Computed values

Calculations on a free-standing 2D crystal of rhombohedral ordered WSe0.25S1.75 [#160] (1L) with PBE+D3(BJ) yield an avg. NN distance rNN of 2.420 Å, an out-of-plane distance between the outermost atoms of 3.318 Å and a cell parameter a of 6.347 Å.
With PBE, we obtain for a neutral silicon-on-germanium antisite defect (Si_Ge) (site 2 of 5) in orthorhombic ordered Si0.125Ge0.875 [#38] (supercell of 32 atoms) an average outward breathing displacement of the defect's nearest neighbours of -0.043 Å and a greatest distance moved by any host atom of 0.046 Å.